Simulation summary

r²SCAN run on Cu5Sb, (010) film, about 8 Å thick, with As for the outermost Sb (remark: doubtful) finished: electronic density of states near the Fermi level (within about 0.2 eV) = 0.229 states/eV per atom
GGA-PBEsol run on Ge1 N8 Y6 Zn1 (space group P-42m, #111), neutral missing nitrogen atom (next to 3 Y and 1 Zn), 32-atom cell, from the pure elements finished: formation energy E_f = 2.18 eV
optPBE-vdW run on silicon monotelluride (space group Cmc21, #36) finished: E_f = 0.02 eV per atom
LDA run on Se1 Te3 W2 (space group Pmc21, #26) finished: reciprocal of the direction-averaged inverse hole effective mass = 1.308 m_e
HISS+SOC run on Al1 In1 O3(100) surface (space group Pnma, #62), 7.9 Å film finished: theoretical minimum vertical band gap = 4.152 eV
GGA-PBEsol run on Au3 Cu1(001) surface (space group Pmmn, #59), 9.8 Å film finished: work function = 5.13 eV
r²SCAN run on Br4 Cl2 K2 Nb1(001) surface (space group C2/m, #12), 17.7 Å film (remark: doubtful: the cell may not be fully relaxed) finished: work function = 4.08 eV
TM run on Se4 Tl4 Zr1 (space group C2/m, #12), atomically thin sheet, 1 layer finished: theoretical minimum vertical band gap = 1.378 eV
r²SCAN+D3(BJ)-ATM run on S4 Sn1 Zr1(100) surface (space group P21, #4), 18.7 Å film finished: E_vac − E_VBM = 6.75 eV
r²SCAN run on Cr2 Hf2 N5 Ti1 (space group R-3m, #166), neutral missing titanium atom, 40-atom cell finished: average outward displacement of the defect's nearest neighbors = 0.089 Å, largest atomic shift in the host crystal = 0.107 Å
GGA-PBEsol run on Au1 Ir2 La2 (space group P2/m, #10) finished: electronic density of states near the Fermi level (within about 0.4 eV) = 0.625 states/eV per atom, arithmetic mean of the Voigt and Reuss shear moduli = 22.31 GPa, Young's modulus (Voigt–Reuss–Hill average) = 62.36 GPa, Poisson's ratio (Voigt–Reuss–Hill average) = 0.397, aggregate compressional wave velocity V_P = 3.234 km s⁻¹, aggregate shear-wave velocity V_S = 1.334 km s⁻¹
rVV10 run on HfSn3S4Se4 (space group Cm) finished: arithmetic mean of the Voigt and Reuss shear moduli = 16.94 GPa, Young's modulus (Voigt–Reuss–Hill average) = 43.63 GPa, Poisson's ratio (Voigt–Reuss–Hill average) = 0.288
GGA-PBEsol run on Cu1 Sb1 Se3 Sn1(010) surface (space group P21/m, #11), 4.0 Å film finished: surface formation energy = 0.27 J/m²
HSE run on Al2 As3 In1 (space group Cc, #9) finished: theoretical minimum vertical band gap = 1.960 eV
MS-PBEl run on Pd2 Si2 Y1(100) surface (space group I4/mmm, #139), 6.1 Å film finished: work function = 4.12 eV
r²SCAN run on Ba2 Mg1 Sr8 (space group C2/m, #12) finished: E_f = 0.03 eV per atom